Computed values

Sr₃Sc₄O₉ in R3, rhombohedral
functional: DFT-r2SCAN
cell length a: 5.671 Å
unit-cell edge length c: 23.61 Å
crystallographic density D_x: 4.446 g cm⁻³
mean NN distance: 2.147 Å

delafossite AgAlO2 in R-3m, +0.75% biaxial strain in the (10-10) plane
functional: DFT-r2SCAN
cell length a: 2.877 Å
unit-cell edge length c: 18.52 Å
crystallographic density D_x: 6.227 g cm⁻³
mean NN distance: 1.967 Å
shortest Ag nearest-neighbour distance: 2.127 Å
distance from silver to the furthest atom in its first coordination sphere: 2.127 Å
expt.: unstrained AgAlO2 (R-3m): a = 2.89, c = 18.27 Å

InGaAlN₃ in Cm, monoclinic
functional: DFT-r2SCAN
cell length a: 10.85 Å
unit cell dimension b: 3.248 Å
unit-cell edge length c: 4.629 Å
crystallographic density D_x: 5.707 g cm⁻³
mean NN distance: 1.941 Å
angle between the a and c axes of the conventional cell: 115.2 °

TlSbTeO₆ in P312, trigonal, -2% biaxial strain in the (0001) plane
functional: DFT-r2SCAN
cell length a: 5.156 Å
unit-cell edge length c: 6.400 Å
crystallographic density D_x: 6.197 g cm⁻³
mean NN distance: 2.040 Å
shortest Te nearest-neighbour distance: 1.930 Å
distance from tellurium to the furthest atom in its first coordination sphere: 1.930 Å